Simulation summary

Na3In2RhO6 (C2/m)
functional: r2SCAN
energy separation ΔE to the next valence band: 0.01 eV

Pb4HgF10 (R-3m)
functional: r2SCAN
energy separation ΔE to the next valence band: 0.00 eV

TiYCsSe₄ (P2₁/m, #11)
functional: r2SCAN+rVV10
energy separation ΔE to the next valence band: 0.13 eV

TaNdNaKO₅ (P4/nmm, #129)
functional: r2SCAN
energy separation ΔE to the next valence band: 0.38 eV